{"compound": "an Al dangling bond (backed by three N) with added H near the interface of Si3N4 on the polar faces of Al0.25Ga0.75N", "system": "0.7 Å into the Al0.25Ga0.75N from interface 1, the metal face, (0001), of Al0.25Ga0.75N against Si3N4", "method": "HSE06 hybrid DFT", "remark": "one site in one model; a lower structure may be missing; not checked against measurements", "binding energy (positive if bound) relative to interstitial H 5.8 Å into the Al0.25Ga0.75N (Fermi level at mid-gap of Al0.25Ga0.75N) [eV]": 0.10, "binding energy (positive if bound) relative to interstitial H 5.8 Å into the Al0.25Ga0.75N (Fermi level at the CBM of Al0.25Ga0.75N) [eV]": 2.37}